Computed values

compound  symmetry  system  functional  remark  result
Al$_{4}$Te$_{5}$S  Cm  -  HSE06  -  ΔH$_{mix}$ relative to Al$_{2}$S$_{3}$ (I41md) and Al$_{2}$Te$_{3}$ (I41md) 0.829 meV atom⁻¹
silver antimony sulfide  Pnma  (100)-oriented surface, 12.3 Å thick film  PBEsol  -  electron affinity χ 4.92 eV
AlIrMnNb  F$\bar{4}$3m  (110)-oriented surface, 6.4 Å thick film  PBEsol  -  magnetic moment 0.50 μB per atom
BiYK$_{2}$S$_{4}$  P2/m  neutral potassium-site vacancy (V$_{K}$) (site 2 of 2), 32-site supercell, all Δμ = 0 relative to the elemental phases  PET-OMat-S (machine-learned potential)  -  E$_{f}$ 2.80 eV
Zn$_{3}$Sr  Pmmn  -  PET-OMAD-S (machine-learned potential)  -  K$_{0}$ 39 GPa
GaIn$_{5}$Y$_{6}$  Cmmm  -  PBEsol  -  electronic DOS in a window of about ±0.4 eV centered on the Fermi energy 0.569 states/eV per atom; shear modulus (VRH average) 24.96 GPa; Hill-averaged Young's modulus 66.42 GPa; Poisson's ratio (Hill) 0.331; v$_{L}$ (polycrystal) 3.882 km s⁻¹; aggregate shear-wave velocity V$_{S}$ 1.953 km s⁻¹
La4SnSb2  I-42d  Ge substituting for Sn, 1 in 4  r²SCAN+SOC  -  electronic DOS in a window of about ±0.4 eV centered on the Fermi energy 0.861 states/eV per atom
wurtzite boron nitride  -  substitutional arsenic on the nitrogen site (As$_{N}$), 1 out of 36  r2SCAN  -  unit cell dimension a 2.571 Å; unit-cell edge length c 4.254 Å; mean dopant–neighbour distance over the 4 closest atoms 1.825 Å; ΔV$_{atom}$/V$_{atom}$ 3.250 %
Fe5Mn2Ni5  C2/m  -  MEAM (force field)  -  K$_{0}$ 167 GPa
CaBi  P4/mmm  neutral Bi interstitial, 32-atom cell, Bi-rich  HSE06  doubtful: it includes the strain energy of another functional's geometry  E$_{f}$ 1.43 eV
NbRu2RhAl2  P4mm  Ni substituting for Ru (8-fold site), 1 in 8  LDA  -  electronic DOS in a window of about ±0.4 eV centered on the Fermi energy 0.498 states/eV per atom
RhIr$_{2}$Fe  I$\bar{4}$m2  -  PBEsol  -  electronic DOS in a window of about ±0.2 eV centered on the Fermi energy 1.024 states/eV per atom; Fermi-surface average of v$_{F}$ 3.556 10⁵ m/s; DOS spin polarization near E$_{F}$ 6.07 %; largest local magnetic moment (spin contribution) 2.671 Bohr magnetons
AuNaI$_{3}$  C2/m  -  PBEsol  -  volume per atom 34.8 Å^3/atom
aluminum tetraoxycarbide  Cmc2$_{1}$  substitutional niobium on the aluminum site (Nb$_{Al}$) (site 3 of 3), Nb doping level: 4.17%  TM  -  total spin moment per cell 2.001 Bohr magnetons
Ru$_{7}$TiTa$_{4}$  P3m1  -  PET-OMat-S (machine-learned potential)  -  θ$_{D}$ from elastic constants 264.5 K
MnCoS$_{3}$  P2$_{1}$/m  -  r2SCAN  doubtful  K$_{0}$ 71 GPa